Calculated properties

According to ωB97X-D3(BJ), the gas-phase ligand exchange PtH2(CH3)Cp + AlH3 → PtH3Cp + AlH2(CH3) has a Pt-H distance (new bond in the first product) of 1.55 Å, a Pt-H Mayer bond order (new bond in the first product) of 0.88, a Hirshfeld charge on the Pt in the first product of 0.25 e, a Al-C distance (new bond in the second product) of 1.95 Å, a Al-C Mayer bond order (new bond in the second product) of 1.07 and a Hirshfeld charge on the Al in the second product of 0.52 e.